Relaxed structures from a DFT study of these cases:
- a Se vacancy with added F near the interface of h-BN on monolayer WSe2
- a Se vacancy near the interface of h-BN on monolayer WSe2

They can include metastable forms and reference structures, such as a clean host or a free molecule. Learned potentials proposed many of the starting structures, and made any amorphous part.

A periodic cell (B84FN84Se31W16, charge -2, net moment 1 μB), relaxed in r2SCAN+rVV10:
216
Lattice="13.1978 0 0 0 11.4296 0 0 0 16.7688" pbc="T T T"
Se 4.314 0.463 1.344
Se 1.008 0.494 1.504
Se 2.688 9.024 1.514
Se 10.935 0.492 1.583
Se 2.808 3.313 1.648
Se 9.28 3.341 1.599
Se 12.612 3.351 1.585
Se 1.071 6.178 1.583
Se 4.365 6.224 1.59
Se 7.651 6.217 1.598
Se 10.951 6.19 1.61
Se 12.592 9.045 1.582
Se 9.302 9.056 1.609
Se 7.596 0.449 1.653
Se 5.942 3.33 1.655
Se 6.024 9.169 1.664
W 2.731 10.988 3.058
W 1.071 2.363 3.218
W 1.059 8.102 3.231
W 4.334 8.141 3.232
W 12.608 10.967 3.224
W 4.402 2.089 3.272
W 7.647 2.393 3.273
W 10.955 2.396 3.252
W 9.289 5.244 3.27
W 12.625 5.245 3.259
W 2.729 5.284 3.265
W 5.997 5.308 3.271
W 7.683 8.102 3.286
W 10.954 8.105 3.263
W 9.337 10.945 3.269
W 5.761 11.169 3.28
Se 1.159 0.462 4.846
Se 2.728 9.176 4.85
Se 7.63 0.474 4.915
Se 10.986 0.493 4.92
Se 2.774 3.261 4.879
Se 5.969 3.342 4.909
Se 9.3 3.334 4.928
Se 12.64 3.326 4.901
Se 1.075 6.211 4.927
Se 10.964 6.189 4.92
Se 4.351 6.257 4.925
Se 9.318 9.062 4.943
Se 12.623 9.068 4.9
Se 5.958 9.175 4.892
F 4.794 0.744 4.981
Se 7.65 6.205 4.956
B 2.685 0.4 8.287
N 4.097 0.672 8.29
B 0.328 1.216 8.32
B 6.925 1.216 8.323
N 1.741 1.489 8.307
B 4.57 2.031 8.303
N 5.983 2.303 8.333
B 2.214 2.849 8.309
N 3.628 3.121 8.328
B 6.454 3.664 8.334
B 13.053 3.665 8.338
N 1.269 3.938 8.333
B 4.098 4.481 8.327
N 5.512 4.754 8.342
B 1.74 5.298 8.345
N 3.154 5.57 8.339
B 3.627 6.931 8.332
N 2.683 8.018 8.336
B 5.511 8.565 8.327
B 3.155 9.38 8.302
N 4.568 9.652 8.306
B 0.799 10.197 8.318
B 7.396 10.197 8.332
N 2.212 10.469 8.303
B 5.04 11.014 8.288
B 11.638 11.014 8.35
N 6.454 11.284 8.319
N 13.053 11.285 8.328
B 9.282 0.401 8.359
N 10.696 0.672 8.39
N 8.34 1.489 8.357
B 11.168 2.032 8.37
N 12.582 2.304 8.355
B 8.811 2.849 8.357
N 10.226 3.121 8.377
N 7.868 3.938 8.36
B 10.696 4.482 8.358
N 12.11 4.755 8.355
B 8.338 5.298 8.372
N 9.753 5.57 8.368
B 5.983 6.115 8.361
B 12.582 6.115 8.363
N 0.797 6.387 8.387
N 7.396 6.387 8.404
B 10.225 6.931 8.364
N 5.04 7.204 8.35
N 11.639 7.204 8.366
B 1.27 7.747 8.354
B 7.867 7.747 8.377
N 9.282 8.019 8.378
B 12.111 8.565 8.35
N 0.328 8.836 8.355
N 6.927 8.836 8.356
B 9.753 9.38 8.352
N 11.167 9.653 8.353
N 8.811 10.469 8.351
N 2.679 0.401 11.58
N 9.278 0.401 11.621
B 4.093 0.673 11.584
B 10.692 0.673 11.62
N 0.322 1.218 11.6
N 6.921 1.218 11.606
B 1.736 1.49 11.59
B 8.335 1.49 11.618
N 4.564 2.034 11.588
N 11.163 2.034 11.622
B 5.978 2.306 11.601
B 12.577 2.306 11.613
N 2.207 2.85 11.595
N 8.806 2.85 11.626
B 3.622 3.123 11.594
B 10.22 3.122 11.627
N 6.45 3.667 11.614
N 13.049 3.667 11.616
B 1.265 3.939 11.607
B 7.864 3.939 11.624
N 4.093 4.483 11.604
N 10.692 4.483 11.632
B 5.507 4.755 11.611
B 12.106 4.755 11.624
N 1.736 5.3 11.61
N 8.335 5.3 11.632
B 3.15 5.572 11.606
B 9.749 5.572 11.633
N 5.978 6.116 11.618
N 12.577 6.116 11.624
B 0.794 6.388 11.614
B 7.392 6.388 11.625
N 3.622 6.932 11.605
N 10.22 6.932 11.633
B 5.036 7.205 11.608
B 11.634 7.205 11.626
N 1.265 7.749 11.607
N 7.864 7.749 11.626
B 2.679 8.021 11.6
B 9.277 8.021 11.628
N 5.507 8.565 11.604
N 12.106 8.565 11.62
B 0.322 8.837 11.607
B 6.921 8.838 11.613
N 3.15 9.382 11.589
N 9.749 9.382 11.626
B 4.564 9.654 11.591
B 11.163 9.654 11.62
N 0.793 10.198 11.597
N 7.392 10.198 11.611
B 2.208 10.47 11.587
B 8.806 10.47 11.619
N 5.036 11.014 11.586
N 11.635 11.014 11.616
B 6.45 11.287 11.599
B 13.049 11.287 11.604
B 2.68 0.394 14.827
N 4.093 0.665 14.778
N 1.737 1.482 14.847
B 4.564 2.025 14.835
N 2.208 10.463 14.847
B 5.034 11.007 14.841
B 9.278 0.394 14.894
N 10.691 0.665 14.859
B 0.323 1.209 14.873
B 6.92 1.209 14.887
N 8.335 1.482 14.896
B 11.163 2.025 14.881
N 5.978 2.297 14.865
N 12.578 2.297 14.877
B 2.209 2.842 14.871
B 8.807 2.842 14.909
N 3.623 3.114 14.852
N 10.222 3.114 14.894
B 6.449 3.657 14.903
B 13.049 3.658 14.9
N 1.265 3.931 14.888
N 7.863 3.931 14.909
B 4.093 4.474 14.89
B 10.692 4.475 14.914
N 5.507 4.747 14.896
N 12.106 4.747 14.905
B 1.736 5.291 14.884
B 8.334 5.292 14.906
N 3.15 5.563 14.886
N 9.748 5.563 14.913
B 5.978 6.108 14.891
B 12.578 6.108 14.893
N 0.793 6.38 14.854
N 7.392 6.38 14.871
B 3.622 6.924 14.881
B 10.22 6.924 14.912
N 5.036 7.197 14.882
N 11.635 7.197 14.898
B 1.265 7.74 14.86
B 7.863 7.74 14.889
N 2.679 8.011 14.85
N 9.278 8.012 14.897
B 5.507 8.558 14.884
B 12.107 8.558 14.895
N 0.323 8.829 14.864
N 6.922 8.829 14.881
B 3.15 9.373 14.859
B 9.748 9.373 14.909
N 4.564 9.646 14.856
N 11.163 9.646 14.896
B 0.794 10.19 14.868
B 7.391 10.19 14.897
N 8.806 10.462 14.903
B 11.634 11.007 14.881
N 6.449 11.278 14.87
N 13.048 11.278 14.867

A periodic cell (B84FN84Se31W16, charge -4, net moment 1 μB), relaxed in r2SCAN+rVV10:
216
Lattice="13.1978 0 0 0 11.4296 0 0 0 16.7688" pbc="T T T"
Se 5.374 1.779 1.347
Se 8.7 1.821 1.497
Se 7.011 10.342 1.503
Se 0.413 10.374 1.538
Se 11.957 1.82 1.588
Se 0.41 4.678 1.614
Se 10.287 4.668 1.56
Se 2.028 7.549 1.599
Se 8.61 7.493 1.586
Se 11.915 7.544 1.642
Se 5.317 7.556 1.596
Se 10.294 10.359 1.594
Se 2.049 1.78 1.686
Se 6.852 4.619 1.686
Se 3.742 4.677 1.661
Se 3.651 10.514 1.697
W 6.983 0.881 3.036
W 10.279 0.867 3.226
W 8.656 3.683 3.213
W 8.602 9.409 3.233
W 5.374 9.47 3.231
W 0.311 0.752 3.281
W 3.917 1.119 3.304
W 5.206 3.377 3.301
W 11.924 3.739 3.259
W 2.048 3.75 3.296
W 10.226 6.525 3.266
W 0.401 6.581 3.28
W 6.957 6.614 3.274
W 3.681 6.657 3.282
W 1.962 9.431 3.294
W 12.014 9.507 3.27
Se 8.527 1.789 4.84
Se 6.962 10.523 4.849
Se 1.996 1.797 4.923
Se 11.896 1.821 4.928
Se 6.901 4.57 4.865
Se 10.248 4.635 4.93
Se 0.377 4.675 4.939
Se 3.711 4.709 4.947
Se 8.605 7.532 4.939
Se 11.899 7.545 4.903
Se 5.335 7.6 4.931
Se 10.257 10.385 4.895
Se 3.722 10.51 4.882
F 4.823 2.096 5.028
Se 2.025 7.54 4.974
Se 0.393 10.377 5.031
B 2.396 0.011 8.344
B 8.995 0.011 8.317
N 3.809 0.284 8.326
B 6.637 0.827 8.29
N 8.051 1.098 8.323
B 4.281 1.645 8.281
B 10.882 1.645 8.349
N 5.696 1.916 8.282
B 1.925 2.459 8.334
B 8.523 2.459 8.304
N 3.338 2.733 8.316
N 9.938 2.732 8.338
B 6.166 3.276 8.28
N 7.582 3.548 8.314
B 3.809 4.093 8.312
B 10.408 4.093 8.337
N 5.224 4.365 8.318
B 8.051 4.909 8.32
B 5.695 5.725 8.322
N 7.109 5.999 8.337
B 7.581 7.359 8.342
B 5.223 8.174 8.335
N 6.638 8.447 8.339
B 7.108 9.809 8.311
N 8.524 10.079 8.333
B 4.751 10.625 8.311
N 6.165 10.896 8.321
N 10.409 0.284 8.354
B 0.04 0.828 8.388
N 1.453 1.098 8.383
N 12.295 1.917 8.406
B 12.767 3.276 8.366
N 0.982 3.548 8.371
N 11.823 4.365 8.364
B 1.453 4.909 8.361
N 2.866 5.182 8.382
N 9.465 5.182 8.367
B 12.294 5.726 8.362
N 0.51 5.999 8.382
B 3.338 6.541 8.38
B 9.937 6.542 8.374
N 4.752 6.813 8.37
N 11.351 6.813 8.39
B 0.983 7.36 8.382
N 2.397 7.631 8.422
N 8.995 7.631 8.396
B 11.823 8.174 8.365
N 0.04 8.447 8.385
B 2.868 8.991 8.371
B 9.466 8.991 8.352
N 4.282 9.262 8.356
N 10.881 9.263 8.373
B 0.511 9.809 8.371
N 1.925 10.08 8.379
B 11.352 10.625 8.361
N 12.764 10.897 8.406
N 2.401 0.02 11.622
N 9 0.02 11.605
B 3.815 0.292 11.607
B 10.414 0.292 11.617
N 0.044 0.836 11.632
N 6.643 0.836 11.587
B 1.458 1.109 11.625
B 8.057 1.109 11.595
N 4.286 1.653 11.597
N 10.885 1.653 11.62
B 5.7 1.925 11.591
B 12.3 1.925 11.628
N 1.93 2.469 11.623
N 8.529 2.469 11.599
B 3.344 2.741 11.61
B 9.943 2.741 11.613
N 6.172 3.286 11.592
N 12.771 3.286 11.632
B 0.987 3.558 11.63
B 7.586 3.558 11.598
N 3.815 4.102 11.614
N 10.414 4.102 11.622
B 5.229 4.374 11.605
B 11.828 4.374 11.631
N 1.458 4.918 11.636
N 8.057 4.918 11.61
B 2.873 5.19 11.627
B 9.471 5.191 11.619
N 5.701 5.735 11.613
N 12.3 5.735 11.639
B 0.516 6.007 11.64
B 7.114 6.007 11.613
N 3.344 6.551 11.632
N 9.943 6.551 11.627
B 4.758 6.823 11.622
B 11.357 6.823 11.635
N 0.987 7.368 11.644
N 7.586 7.368 11.617
B 2.401 7.64 11.637
B 9 7.64 11.621
N 5.229 8.184 11.62
N 11.828 8.184 11.639
B 0.044 8.456 11.641
B 6.643 8.456 11.613
N 2.873 9.001 11.632
N 9.471 9.001 11.621
B 4.287 9.273 11.619
B 10.885 9.273 11.63
N 0.516 9.817 11.639
N 7.115 9.817 11.605
B 1.93 10.089 11.631
B 8.528 10.089 11.609
N 4.758 10.633 11.606
N 11.357 10.633 11.629
B 6.172 10.905 11.597
B 12.771 10.905 11.633
B 6.652 0.836 14.834
N 8.067 1.107 14.84
N 5.712 1.925 14.788
N 6.181 10.905 14.848
B 2.412 0.019 14.909
B 9.01 0.019 14.886
N 3.825 0.292 14.873
N 10.424 0.292 14.885
B 0.055 0.836 14.889
N 1.468 1.106 14.887
B 4.299 1.653 14.867
B 10.897 1.653 14.89
N 12.311 1.925 14.861
B 1.941 2.467 14.915
B 8.539 2.467 14.88
N 3.355 2.74 14.887
N 9.954 2.741 14.879
B 6.182 3.283 14.862
B 12.782 3.284 14.907
N 0.998 3.556 14.906
N 7.597 3.556 14.868
B 3.826 4.101 14.909
B 10.424 4.101 14.908
N 5.24 4.372 14.884
N 11.839 4.373 14.906
B 1.469 4.917 14.924
B 8.066 4.917 14.901
N 2.882 5.19 14.896
N 9.48 5.19 14.88
B 5.711 5.733 14.911
B 12.31 5.734 14.924
N 0.526 6.007 14.916
N 7.125 6.007 14.898
B 3.354 6.55 14.901
B 9.952 6.55 14.891
N 4.768 6.821 14.891
N 11.366 6.821 14.894
B 0.999 7.368 14.92
B 7.597 7.367 14.901
N 2.412 7.639 14.878
N 9.011 7.639 14.861
B 5.24 8.182 14.914
B 11.839 8.182 14.92
N 0.055 8.455 14.914
N 6.654 8.455 14.896
B 2.884 8.999 14.91
B 9.482 8.999 14.893
N 4.298 9.271 14.899
N 10.896 9.271 14.893
B 0.526 9.817 14.922
B 7.124 9.817 14.896
N 1.941 10.088 14.903
N 8.54 10.088 14.879
B 4.768 10.633 14.891
B 11.367 10.633 14.905
N 12.78 10.905 14.882

A periodic cell (B84FN84Se31W16, charge -4, net moment 1 μB), relaxed in r2SCAN+rVV10:
216
Lattice="13.1978 0 0 0 11.4296 0 0 0 16.7688" pbc="T T T"
Se 3.083 3.971 1.364
Se 6.401 9.632 1.431
Se 1.353 1.085 1.539
Se 9.668 3.959 1.517
Se 3.034 9.616 1.533
Se 4.733 1.096 1.573
Se 7.949 1.075 1.635
Se 11.274 1.066 1.585
Se 6.326 3.892 1.628
Se 12.984 3.887 1.643
Se 1.406 6.78 1.613
Se 4.659 6.812 1.643
Se 7.983 6.795 1.61
Se 11.288 6.777 1.605
Se 9.634 9.633 1.612
Se 12.941 9.643 1.56
W 3.03 0.115 3.13
W 12.911 0.091 3.236
W 1.643 3.025 3.226
W 4.475 3.049 3.212
W 6.337 5.827 3.248
W 1.376 8.715 3.24
W 4.806 8.844 3.228
W 6.299 11.351 3.222
W 9.64 0.119 3.254
W 8.101 3.043 3.253
W 11.215 2.978 3.252
W 3.006 5.647 3.257
W 9.64 5.793 3.262
W 12.947 5.84 3.258
W 7.906 8.728 3.267
W 11.324 8.694 3.26
F 5.081 1.292 4.486
Se 7.929 1.065 4.846
Se 6.3 3.879 4.842
Se 4.655 6.828 4.847
Se 1.452 1.072 4.863
Se 11.296 1.067 4.91
Se 13.003 3.868 4.85
Se 1.417 6.794 4.895
Se 7.972 6.789 4.909
Se 11.292 6.777 4.919
Se 9.634 9.638 4.908
Se 3.074 9.716 4.875
Se 12.961 9.658 4.934
Se 9.673 3.953 4.995
Se 3.079 3.9 5.121
Se 6.338 9.655 5.068
B 2.583 0.231 8.328
N 3.998 0.502 8.317
B 0.229 1.048 8.34
B 6.827 1.047 8.332
B 4.469 1.864 8.327
B 11.069 1.862 8.348
N 5.884 2.135 8.325
B 6.354 3.497 8.322
B 12.954 3.497 8.342
N 7.769 3.768 8.347
B 10.597 4.312 8.348
B 8.24 5.129 8.347
B 1.171 7.577 8.346
N 2.584 7.85 8.349
B 3.055 9.211 8.321
B 9.654 9.211 8.347
N 4.47 9.482 8.345
B 0.699 10.027 8.329
N 2.112 10.3 8.341
B 4.941 10.843 8.317
B 11.54 10.844 8.341
N 12.954 11.117 8.344
B 9.182 0.231 8.362
N 10.596 0.501 8.372
N 1.642 1.319 8.377
N 8.241 1.32 8.38
N 12.483 2.136 8.351
B 2.114 2.68 8.364
B 8.712 2.679 8.351
N 3.528 2.95 8.389
N 10.126 2.951 8.371
N 1.171 3.768 8.373
B 3.997 4.312 8.356
N 5.411 4.585 8.364
N 12.01 4.585 8.37
B 1.642 5.128 8.361
N 3.055 5.402 8.38
N 9.654 5.402 8.366
B 5.882 5.945 8.368
B 12.482 5.945 8.371
N 0.698 6.216 8.381
N 7.296 6.216 8.383
B 3.528 6.762 8.358
B 10.126 6.762 8.363
N 4.941 7.034 8.399
N 11.54 7.035 8.401
B 7.768 7.577 8.367
N 9.183 7.85 8.368
B 5.413 8.394 8.364
B 12.012 8.394 8.361
N 0.228 8.665 8.362
N 6.827 8.665 8.394
N 11.069 9.483 8.358
B 7.296 10.026 8.352
N 8.71 10.3 8.371
N 6.355 11.117 8.351
N 2.579 0.231 11.605
N 9.178 0.231 11.622
B 3.993 0.504 11.606
B 10.591 0.504 11.623
N 0.222 1.048 11.615
N 6.821 1.048 11.613
B 1.636 1.32 11.611
B 8.235 1.32 11.619
N 4.464 1.864 11.606
N 11.063 1.864 11.623
B 5.878 2.136 11.611
B 12.477 2.136 11.62
N 2.107 2.681 11.612
N 8.706 2.681 11.622
B 3.521 2.953 11.61
B 10.12 2.953 11.624
N 6.349 3.497 11.615
N 12.948 3.497 11.622
B 1.165 3.769 11.618
B 7.763 3.769 11.62
N 3.993 4.313 11.614
N 10.592 4.313 11.627
B 5.407 4.586 11.616
B 12.006 4.585 11.626
N 1.636 5.13 11.62
N 8.235 5.13 11.625
B 3.05 5.402 11.617
B 9.649 5.402 11.628
N 5.878 5.946 11.619
N 12.477 5.946 11.627
B 0.693 6.218 11.623
B 7.292 6.218 11.623
N 3.521 6.763 11.617
N 10.12 6.762 11.63
B 4.935 7.035 11.617
B 11.534 7.035 11.628
N 1.165 7.579 11.62
N 7.764 7.579 11.625
B 2.579 7.851 11.616
B 9.177 7.851 11.627
N 5.407 8.396 11.616
N 12.006 8.395 11.626
B 0.222 8.668 11.621
B 6.821 8.668 11.619
N 3.05 9.212 11.611
N 9.649 9.212 11.627
B 4.464 9.484 11.611
B 11.063 9.484 11.625
N 0.693 10.028 11.615
N 7.292 10.028 11.618
B 2.107 10.3 11.61
B 8.706 10.3 11.622
N 4.936 10.845 11.607
N 11.534 10.844 11.623
B 6.349 11.117 11.612
B 12.948 11.117 11.618
N 3.993 0.495 14.845
N 1.637 1.313 14.829
N 3.523 2.944 14.834
N 4.937 7.028 14.841
B 2.579 0.224 14.858
B 9.177 0.224 14.887
N 10.591 0.495 14.88
B 0.225 1.041 14.89
B 6.822 1.041 14.885
N 8.236 1.313 14.856
B 4.465 1.856 14.87
B 11.064 1.856 14.905
N 5.879 2.129 14.876
N 12.479 2.129 14.895
B 2.109 2.673 14.858
B 8.707 2.673 14.893
N 10.122 2.944 14.886
B 6.349 3.49 14.902
B 12.95 3.49 14.907
N 1.166 3.762 14.87
N 7.765 3.761 14.893
B 3.993 4.305 14.875
B 10.592 4.306 14.911
N 5.406 4.579 14.869
N 12.006 4.579 14.888
B 1.637 5.122 14.883
B 8.235 5.122 14.907
N 3.05 5.396 14.857
N 9.65 5.396 14.897
B 5.878 5.939 14.876
B 12.478 5.939 14.888
N 0.693 6.21 14.87
N 7.292 6.21 14.874
B 3.523 6.755 14.877
B 10.122 6.756 14.903
N 11.536 7.028 14.866
B 1.166 7.57 14.896
B 7.764 7.571 14.893
N 2.58 7.844 14.881
N 9.179 7.844 14.898
B 5.408 8.387 14.869
B 12.008 8.388 14.897
N 0.224 8.659 14.884
N 6.822 8.659 14.854
B 3.051 9.205 14.894
B 9.649 9.205 14.914
N 4.466 9.476 14.868
N 11.065 9.476 14.9
B 0.695 10.021 14.899
B 7.292 10.02 14.89
N 2.107 10.294 14.864
N 8.706 10.293 14.882
B 4.936 10.838 14.879
B 11.535 10.838 14.909
N 6.35 11.11 14.869
N 12.949 11.11 14.893

A periodic cell (B84FN84Se31W16, charge -2, net moment 1 μB), relaxed in r2SCAN+rVV10:
216
Lattice="13.1978 0 0 0 11.4296 0 0 0 16.7688" pbc="T T T"
Se 4.917 1.042 1.353
Se 8.221 1.072 1.515
Se 6.537 9.6 1.519
Se 11.489 1.073 1.587
Se 9.81 3.93 1.594
Se 13.14 3.92 1.606
Se 1.58 6.794 1.599
Se 4.863 6.801 1.597
Se 8.161 6.759 1.591
Se 11.474 6.768 1.618
Se 9.828 9.625 1.592
Se 13.12 9.635 1.616
Se 1.627 1.028 1.66
Se 3.281 3.91 1.661
Se 6.415 3.889 1.657
Se 3.199 9.744 1.667
W 6.496 0.133 3.065
W 9.822 0.117 3.235
W 8.153 2.943 3.228
W 4.89 8.719 3.237
W 8.163 8.681 3.24
W 13.085 0.096 3.276
W 3.463 0.313 3.283
W 4.817 2.668 3.28
W 1.577 2.972 3.279
W 11.469 2.973 3.26
W 9.802 5.823 3.268
W 13.142 5.825 3.277
W 3.229 5.888 3.276
W 6.502 5.863 3.273
W 1.542 8.675 3.29
W 11.467 8.683 3.271
Se 8.065 1.039 4.853
Se 1.597 1.052 4.92
Se 11.443 1.074 4.932
Se 6.446 3.841 4.884
Se 3.251 3.924 4.917
Se 9.782 3.905 4.91
Se 13.123 3.914 4.935
Se 4.876 6.836 4.931
Se 8.155 6.792 4.936
Se 11.463 6.768 4.927
Se 9.798 9.645 4.909
Se 13.105 9.64 4.947
Se 3.264 9.751 4.895
Se 6.492 9.756 4.858
F 4.44 1.329 4.985
Se 1.58 6.784 4.966
B 2.543 0.23 8.338
N 3.956 0.5 8.312
B 6.784 1.046 8.313
B 4.428 1.861 8.301
N 5.842 2.134 8.302
B 8.67 2.678 8.349
N 3.486 2.949 8.345
B 6.313 3.494 8.312
N 7.729 3.767 8.34
B 3.956 4.309 8.335
N 5.37 4.583 8.338
B 8.198 5.127 8.342
B 7.727 7.576 8.348
N 6.785 8.664 8.348
B 3.015 9.21 8.337
B 9.613 9.21 8.349
N 4.429 9.481 8.339
B 7.255 10.026 8.325
N 2.071 10.298 8.347
N 8.669 10.298 8.345
B 4.899 10.843 8.305
N 6.314 11.115 8.313
B 9.141 0.23 8.351
N 10.555 0.5 8.367
B 0.188 1.046 8.363
N 1.601 1.318 8.385
N 8.199 1.318 8.361
B 11.028 1.861 8.36
N 12.442 2.134 8.368
B 2.073 2.677 8.359
N 10.085 2.949 8.367
B 12.914 3.495 8.363
N 1.13 3.767 8.37
B 10.556 4.311 8.358
N 11.969 4.584 8.376
B 1.6 5.127 8.361
N 3.014 5.4 8.358
N 9.613 5.4 8.356
B 5.841 5.943 8.357
B 12.441 5.944 8.387
N 0.656 6.215 8.387
N 7.255 6.215 8.36
B 3.486 6.76 8.364
B 10.085 6.761 8.369
N 4.899 7.032 8.391
N 11.498 7.033 8.411
B 1.129 7.576 8.37
N 2.543 7.849 8.363
N 9.142 7.849 8.36
B 5.371 8.393 8.354
B 11.97 8.393 8.384
N 0.186 8.664 8.384
N 11.028 9.482 8.368
B 0.658 10.026 8.355
B 11.499 10.843 8.357
N 12.913 11.115 8.36
N 2.531 0.234 11.612
N 9.13 0.234 11.612
B 3.945 0.506 11.602
B 10.544 0.506 11.623
N 0.174 1.05 11.628
N 6.773 1.05 11.596
B 1.589 1.323 11.62
B 8.187 1.323 11.606
N 4.417 1.867 11.599
N 11.016 1.867 11.627
B 5.83 2.139 11.598
B 12.43 2.139 11.631
N 2.06 2.683 11.621
N 8.659 2.683 11.612
B 3.474 2.955 11.611
B 10.073 2.955 11.624
N 6.302 3.5 11.604
N 12.901 3.5 11.636
B 1.117 3.772 11.631
B 7.716 3.772 11.611
N 3.945 4.316 11.616
N 10.544 4.316 11.632
B 5.359 4.588 11.611
B 11.958 4.588 11.637
N 1.589 5.133 11.634
N 8.188 5.133 11.619
B 3.003 5.405 11.625
B 9.601 5.405 11.627
N 5.831 5.949 11.615
N 12.43 5.949 11.641
B 0.646 6.221 11.638
B 7.245 6.221 11.616
N 3.474 6.765 11.625
N 10.073 6.765 11.632
B 4.888 7.038 11.616
B 11.487 7.037 11.637
N 1.117 7.582 11.637
N 7.716 7.582 11.617
B 2.531 7.854 11.627
B 9.13 7.854 11.623
N 5.359 8.398 11.611
N 11.958 8.398 11.637
B 0.175 8.67 11.635
B 6.773 8.67 11.61
N 3.003 9.215 11.618
N 9.601 9.215 11.623
B 4.417 9.487 11.608
B 11.015 9.487 11.63
N 0.646 10.031 11.63
N 7.245 10.031 11.604
B 2.06 10.303 11.62
B 8.659 10.303 11.612
N 4.888 10.847 11.598
N 11.487 10.847 11.629
B 6.302 11.12 11.597
B 12.901 11.12 11.629
N 3.937 0.502 14.834
B 6.767 1.048 14.846
N 8.181 1.319 14.827
N 5.825 2.136 14.844
B 2.524 0.231 14.869
B 9.122 0.231 14.87
N 10.537 0.502 14.889
B 0.169 1.048 14.904
N 1.582 1.319 14.864
B 4.41 1.862 14.856
B 11.009 1.863 14.904
N 12.423 2.136 14.909
B 2.054 2.679 14.886
B 8.652 2.679 14.871
N 3.468 2.951 14.869
N 10.066 2.951 14.888
B 6.295 3.496 14.881
B 12.895 3.496 14.919
N 1.112 3.768 14.905
N 7.71 3.768 14.883
B 3.939 4.311 14.898
B 10.537 4.312 14.914
N 5.352 4.585 14.883
N 11.951 4.585 14.913
B 1.582 5.128 14.919
B 8.18 5.128 14.903
N 2.996 5.401 14.911
N 9.595 5.402 14.909
B 5.823 5.945 14.882
B 12.422 5.945 14.907
N 0.638 6.217 14.909
N 7.237 6.217 14.883
B 3.468 6.762 14.9
B 10.067 6.762 14.903
N 4.881 7.034 14.859
N 11.48 7.034 14.88
B 1.111 7.577 14.915
B 7.709 7.577 14.886
N 2.525 7.851 14.906
N 9.124 7.851 14.895
B 5.353 8.394 14.868
B 11.952 8.394 14.899
N 0.169 8.665 14.902
N 6.767 8.665 14.857
B 2.997 9.212 14.901
B 9.595 9.211 14.9
N 4.411 9.483 14.873
N 11.01 9.483 14.899
B 0.64 10.027 14.912
B 7.237 10.027 14.871
N 2.053 10.3 14.891
N 8.651 10.3 14.877
B 4.881 10.844 14.862
B 11.48 10.844 14.911
N 6.295 11.116 14.853
N 12.894 11.116 14.913
